| formula | method | remark | result |
|---|---|---|---|
| MnAs(10-10) [P6_3/mmc] covered by Ir(100) [Fm-3m], lattice match 2 | r2SCAN+rVV10 | - | work of separation 3.35 J/m²; shortest distance across 2.30 Å; contact potential 0.828 eV |
| BaZnF4(110) [Cmc2_1] covered by TiN(100) [Fm-3m], lattice match 2 | r2SCAN+rVV10 | this method failed a lab check: work of separation | work of separation 0.893 J/m² |
| Pm-3m BaZrO3(110) on R-3 Ba2BiSbO6(11-20) | r2SCAN+rVV10 | - | work of separation 2.40 J/m²; shortest distance across 2.04 Å; interface dipole -0.200 eV |
| Fm-3m NaCl(110) on Pnma SrGd2O4(001) | r2SCAN+rVV10 | - | work of separation 0.614 J/m²; shortest distance across 2.17 Å; interface dipole -0.553 eV |
| SrSb2O6(10-11) [P-31m] covered by Ta5N6(10-12) [P6_3/mcm] | r2SCAN+rVV10 | this method failed a lab check: work of separation | work of separation 2.84 J/m² |
| SnTe(100) [Fm-3m] covered by BaS(100) [Fm-3m] | r2SCAN+rVV10 | - | work of separation 0.613 J/m²; shortest distance across 3.17 Å; interface dipole -1.62 eV |
| Ge2Sb2Te5(0001) [P-3m1] covered by WS2(0001) [P6_3/mmc] | r2SCAN+rVV10 | - | work of separation 0.275 J/m²; shortest distance across 3.54 Å; interface dipole 0.0727 eV |
| InSe(0001) [P6_3/mmc] covered by Cr2AlC(0001) [P6_3/mmc] | r2SCAN+rVV10 | this method failed a lab check: work of separation | work of separation 1.73 J/m² |
| Si3N4(10-10) [P6_3/m] covered by Pt2Si(100) [I4/mmm] | r2SCAN+rVV10 | this method failed a lab check: work of separation | work of separation 2.16 J/m² |
| F-43m GaP(100) on F-43m ZnS(100), fit 2 | r2SCAN+rVV10 | - | work of separation 3.03 J/m²; shortest distance across 2.30 Å; interface dipole -0.661 eV |
| CdTe(111)A [F-43m] covered by PbI2(0001) [P6_3mc] [4H polytype], lattice match 2 | r2SCAN+rVV10 | - | work of separation 0.244 J/m²; shortest distance across 3.44 Å; interface dipole -0.353 eV |
| CuInSe2(110) [I-42d] covered by SrS(100) [Fm-3m] | r2SCAN+rVV10 | - | work of separation 0.392 J/m²; shortest distance across 2.61 Å; interface dipole -1.13 eV |
| ZnS(110) [F-43m] covered by C(0001) [P6_3/mmc] | r2SCAN+rVV10 | this method failed a lab check: work of separation | work of separation 0.251 J/m² |
| ZnO(10-10) [P6_3mc] covered by PdCoO2(01-12) [R-3m] | r2SCAN+rVV10 | this method failed a lab check: work of separation | work of separation 1.44 J/m² |
| Fm-3m Pt(110) on Pbam Ru5Si3(110) | r2SCAN+rVV10 | - | work of separation 5.22 J/m²; shortest distance across 2.22 Å; contact potential 0.723 eV |
| BAs(110) [F-43m] covered by Pt(110) [Fm-3m] | r2SCAN+rVV10 | this method failed a lab check: work of separation | work of separation 3.35 J/m² |